DFT results

r²SCAN gives the Ti_Ru + C_i defect complex in elemental ruthenium (Ru) (space group P6₃/mmc) (96-site supercell, pair separation 4.52 Å, 1 common host neighbor, C coordinated by 6 Ru) a minimum C-Ru distance of 1.99 Å.